Computed values

Crystal, Space group, System, Functional, Remark, Result
BiLi₂NbO₆, "R3̄, rhombohedral", "(112̄0) face, film thickness 10.4 Å", HSE06@PBE, -, ionization energy 8.40 eV
KO₃Pd₂, "R3̄m, rhombohedral", "neutral missing K atom, calculated in a cell of 24 atoms", vdW-DF-C09, "doubtful: the moment doesn't fit the electron count, so bands are partly filled on this k-mesh", net spin moment of the cell 0.500 μB; largest spin moment on one atom 0.072 μB
L10 FePt, P4/mmm, "(110) surface, 11.4 Å film", PBE, doubtful: it includes the strain energy of another functional's geometry, surface energy 2.16 J/m2
GeLiTl, "P6₃mc, hexagonal", -, PBEsol, -, density of states within about 0.4 eV of the Fermi level 0.195 states/eV per atom
Ge₃Si, "P3m1, trigonal", "(112̄0) face, 9.9 Å film with H-terminated surfaces", PBE, -, ionization energy 4.53 eV
Al₂As₂GaSb, "P3m1, trigonal", "neutral Sb antisite on the Ga site, 24-atom supercell, referenced to the pure elements", PBEsol, doubtful, defect formation energy 1.85 eV
SiSn, "P3m1, trigonal", "neutral missing Sn atom (site 1 of 3), calculated in a cell of 24 atoms", SCAN, doubtful, net spin moment of the cell 0.462 μB; largest spin moment on one atom 0.146 μB
CoPdSi₄, "P4/mmm, tetragonal", "Au substitutional on Pd, 1-in-4 replacement", LAK, -, density of states within about 0.4 eV of the Fermi level 0.186 states/eV per atom